DFT results

formula, symmetry, system, theory, remark, γ_surf [J/m^2]
NaNi₂AlO₆ (sodium nickel aluminum oxide), Pnma, "(100) face, without spin polarization", r2SCAN+U+rVV10, -, 1.3
Tb₁₅P₁₄ (terbium phosphide), I4/m, (001) face, r2SCAN meta-GGA, -, 0.8
Sc₂SiAs, I4₁/amd, (001) face, r2SCAN meta-GGA, -, 0.8
PdSnTe, P213, (201) surface, r2SCAN meta-GGA, -, 0.7
4Hb-TaSe₂, -, (0001) face, r2SCAN+rVV10, -, 0.2
ScAlGeO₅, Pbam, (121) face, r2SCAN meta-GGA, -, 1.3
Ti2Os3Ge, P-3m1, (0001) surface, r2SCAN meta-GGA, may be polar, 2.8
ZrPt₅Si (zirconium platinum silicide), P4/mmm, (112) face, r2SCAN meta-GGA, -, 1.8
YRh₃O₆ (yttrium rhodium oxide), P2₁2₁2₁, (100) face, r2SCAN meta-GGA, -, 1.5
YMgAlGeO₆, C2, (100) face, r2SCAN meta-GGA, -, 3.0
LiPb₃SiSe₄Br₃, P6₃, (213̄1) face, r2SCAN meta-GGA, -, 0.3
Hf7AgGa2, P4/mmm, (115) surface, r2SCAN meta-GGA, -, 1.8
ThGa3, P63/mmc, (20-21) surface, r2SCAN meta-GGA, -, 1.1
VW₄Ge₂Si, I4/mcm, (411) face, r2SCAN meta-GGA, -, 2.3
Cd₁₄SnTe₁₆ (cadmium tin telluride), I4̄2m, (103) face, r2SCAN+rVV10, perhaps lowered by a distortion, 0.4
ordered Ba₀.₂₅Sr₀.₇₅O, Pm3̄m, (100) face, r2SCAN meta-GGA, -, 0.5